{"formula": "Pt3IrSi2", "sg": "P-4m2", "xc": "HSE12s", "near-Fermi-level density of states (DOS, window half-width ≈ 0.2 eV) [states/eV per atom]": 0.114}